First-principles data

* Nb₃W₄ (R3̄m, no. 166): PET-MAD-S 1.6 (machine-learned potential) E_f -0.05 eV per atom